Computed values

Compound; Space group; System; Method; Remark; Result; experiment
Al2NP; R3m; (11-20) surface, 6.9 Å film; DFT-PBEsol; -; electron affinity χ 4.0 eV; -
SrAu₅; P6/mmm; neutral Au vacancy (6-fold site), supercell of 36 atoms; DFT-PBEsol; -; "average displacement of first-nearest-neighbor atoms away from the defect site -0.064 Å; maximum change in position of a host atom 0.160 Å"; -
WSiC2; P63mc; neutral W vacancy, 32-atom cell, from the pure elements; MS2; doubtful: it includes the strain energy of another functional's geometry; ΔE_f 2.1 eV; -
Au2In3Sn; R-3m; Cd substituting for Au (next to 5 In and 3 Sn), 25% Cd; DFT-PBE; -; N(E) within ~0.4 eV of E_F 0.365 states/eV per atom; -
ScZr₂C₃; I4/mmm; (001) facet, 20.8 Å thick film; PET-OMAD-S (machine-learned potential); -; specific surface energy 1.7 J m-2; -
rutile-type MnF₂; -; -; PBEsol+U; not the ground state; net magnetic moment μ 1.7 μB per atom; -
HfMoN₂; P6̄m2; (112̄0) facet, 10.8 Å thick film; DFT-PBE; -; N(E) within ~0.2 eV of E_F 0.594 states/eV per atom; -
Na₂ZnHfO₄; C2/m; (010) facet, 4.7 Å thick film; DFT-r2SCAN; -; "average nearest-neighbor distance ⟨d_NN⟩ 2.041 Å; slab thickness d between the centres of the outermost atoms 3.655 Å; minimum distance between any two atoms 1.898 Å"; -
hexagonal VSi₂; -; (0001) facet, 8.5 Å thick film; PET-OMat-S (machine-learned potential); -; specific surface energy 2.0 J m-2; -
W₃MoSi₈; P2/m; neutral Si vacancy (site 1 of 4), supercell of 24 atoms; DFT-r2SCAN; -; "average displacement of first-nearest-neighbor atoms away from the defect site -0.020 Å; maximum change in position of a host atom 0.123 Å"; -
GaAl₃N₄; P3m1; -; DFT-PBEsol; -; "lattice parameter along the a axis 3.130 Å; unit-cell parameter c 10.08 Å"; -
Ni₃Al₄; C2/m; (001) facet, 9.1 Å thick film; DFT-PBE; -; specific surface energy 1.4 J m-2; -
NbVO₅; Cm; (010) facet, 9.2 Å thick film; DFT-r2SCAN; -; computed energy band gap 2.1 eV; -
B2 AlCo; Pm-3m; -; PET-MAD-S 1.6 (machine-learned potential); -; bulk elastic modulus 161 GPa; bulk modulus 162 GPa (CsCl type)
Cu2NI; C2; (100) surface, 4.7 Å film; PBE+D4; -; electron affinity χ 5.0 eV; -
SnPbPt₂S₃Se₅; -; ultrathin sheet; DFT-PBE; -; ΔE_f -0.3 eV per atom; -